Simulation summary

| formula | system | functional | remark | formation energy of the energetically most favourable site, charge +2 [eV] | formation energy of the energetically most favourable site, charge 0 [eV] |
|---|---|---|---|---|---|
| oxygen vacancy (V_O) in low-density amorphous InGaZnO4 (ρ = 5.24 g/cm³) | simulation cell of 168 atoms, sample ID 4, Fermi level at the conduction band bottom, energies vs. ½O2 | r2SCAN | a learned potential made the glass; not checked against measurements | 2.04 | 2.77 |